With GGA-PBEsol, we obtain for V2WO8 (P1) (P1 chemical order, 30% hetero-pairs) an energy difference ΔE with respect to the Cm arrangement having 20% dissimilar-atom pairs of 19.95 meV per atom.